DFT results

When bromine(III) fluoride (space group Cmc2_1) is calculated with r²SCAN, the electron effective mass is 1.44 m_e.
We ran GFN1-xTB (tight binding) on 27R-SiC (space group R3m) (+1% biaxial strain in the (0001) plane) and found that its electron effective mass is 0.59 m_e. In the lab, unstrained SiC (α, P63mc) shows an electron mass of 0.6 m_e (averaged effective mass).
We ran LDA on InGa2Al2P5 (space group Cm) (with the lattice vectors of InGa2Al2As5) and found that its electron effective mass is 0.09 m_e.
When boron monophosphide (space group P-6m2) (biaxial ε∥ = -1%, (0001) plane) is calculated with LDA, the electron effective mass is 0.29 m_e. In the lab, unstrained BP (zincblende, F-43m) shows an electron mass of 0.67 m_e (300 K).
When alpha-germanium(II) sulfide is calculated with GLLB-SC, the electron effective mass is 0.28 m_e.
We ran PBEsol on Pb3ZrTi2O9 (space group Pm) (-0.5% strain applied along the [010] axis) (remark: doubtful) and found that its electron effective mass is 1.01 m_e.
When TiSn2S3Se3 (space group P3m1) ((0001) in-plane biaxial strain of +2.4%, no out-of-plane cell relaxation) is calculated with r2SCAN+rVV10 (remark: doubtful), the electron effective mass is 0.43 m_e.
We ran rVV10 on W3MoSe8 (space group Imm2) (+3% strain applied along the [001] axis) (remark: doubtful) and found that its electron effective mass is 0.74 m_e.
We ran r²SCAN on BVO4 (space group I-4) (P = 2 GPa) (remark: doubtful) and found that its electron effective mass is 3.90 m_e.
When InAlGaAs3 (space group Cm) is calculated with r2SCAN+D3(BJ), the electron effective mass is 0.06 m_e.
We ran rSCAN on SiSn (space group F-43m) and found that its electron effective mass is 0.14 m_e.
We ran PBE+D4 on Ba2H3NO6 (space group P-62m) (-1% uniaxial strain along [0001]) and found that its electron effective mass is 3.80 m_e.
When Cs2InBiF6 (space group Fm-3m) is calculated with LDA, the electron effective mass is 0.36 m_e.
When MgCdZn2O4 (space group Amm2) (-0.75% strain applied along the [010] axis) is calculated with r2SCAN+D3(BJ), the electron effective mass is 0.23 m_e.
We ran PBE+D3(BJ) on CsGaTe2 (space group C2/c) (biaxial ε∥ = -1%, (010) plane) and found that its electron effective mass is 0.34 m_e.
When NaBrF (space group I4/mmm) is calculated with LDA, the electron effective mass is 0.60 m_e.
When PbMg3S4 (space group R3m) is calculated with PBE, the electron effective mass is 0.81 m_e.
We ran PBEsol+U on copper(I) chromite (space group C2/m) (biaxial ε∥ = +1%, (001) plane) and found that its electron effective mass is 0.87 m_e.
When a sheet of WSTe is calculated with PBEsol, the electron effective mass is 0.60 m_e.
We ran PBE+D3(BJ) on In6Ga2Se5S3 (space group Pm) (biaxial ε∥ = -2.4%, (001) plane) and found that its electron effective mass is 0.14 m_e.
We ran WC on La2GeSiO7 (space group Cm) and found that its electron effective mass is 0.53 m_e.
When K3Sb (space group P63/mmc) is calculated with r²SCAN, the electron effective mass is 0.17 m_e.
When SrMgOS (space group R3m) is calculated with PBEsol, the electron effective mass is 0.30 m_e.
We ran PBE on a sheet of Bi2SeTe2 and found that its electron effective mass is 0.10 m_e.